DFT results

Ag2CuTaTe4 (P-42m) was studied in r2SCAN+rVV10 and r2SCAN, where its Raman shift Δν̃ of the most intense peak equals 169 1/cm, its percent area of the most intense Raman band equals 48, its scattering efficiency of the strongest Raman-active phonon equals 4400 ×10⁻⁹ per cm per sr, its summed Raman efficiency ΣS_i (all peaks) equals 9300 ×10⁻⁹ per cm per sr and its isotropic average of the electronic dielectric tensor equals 7.41.

ordered Mg0.5Hg0.5Te (I-42d) was studied in r2SCAN+rVV10 and r2SCAN, where its Raman shift Δν̃ of the most intense peak equals 54 1/cm, its percent area of the most intense Raman band equals 59, its scattering efficiency of the strongest Raman-active phonon equals 1900 ×10⁻⁹ per cm per sr, its summed Raman efficiency ΣS_i (all peaks) equals 3200 ×10⁻⁹ per cm per sr and its isotropic average of the electronic dielectric tensor equals 7.62.